{"compound": "Li3DyEr2S6", "space_group": "C2/m", "method": "HSE", "remark": "4f levels left out", "calculated direct gap Eg^dir [eV]": 3.42}
{"compound": "orthorhombic Gd₂UN₄", "space_group": "Pbam, No. 55", "method": "HSE", "calculated direct gap Eg^dir [eV]": 2.78, "calculated band gap with SOC [eV]": 2.18}
{"compound": "monoclinic GaCl₄", "space_group": "C2/m, No. 12", "method": "HSE", "calculated direct gap Eg^dir [eV]": 4.50, "calculated band gap with SOC [eV]": 4.44}
{"compound": "monoclinic C₉H₁₄BrNO", "space_group": "Cc, No. 9", "method": "HSE", "calculated direct gap Eg^dir [eV]": 4.70, "calculated band gap with SOC [eV]": 4.64}
{"compound": "monoclinic SrZnPuO₅", "space_group": "C2/c, No. 15", "method": "HSE", "calculated direct gap Eg^dir [eV]": 2.50}
{"compound": "orthorhombic C₅H₆Br₂N₂O₂", "space_group": "Pnma, No. 62", "method": "HSE", "calculated direct gap Eg^dir [eV]": 4.29, "calculated band gap with SOC [eV]": 4.29}
{"compound": "triclinic C₁₀H₈FeN₄O₂", "space_group": "P1̄, No. 2", "method": "r²SCAN+rVV10", "calculated direct gap Eg^dir [eV]": 1.49}
{"compound": "tetragonal RbTl(SH)₂", "space_group": "I4/m, No. 87", "method": "r²SCAN", "calculated direct gap Eg^dir [eV]": 2.39, "calculated band gap with SOC [eV]": 2.13}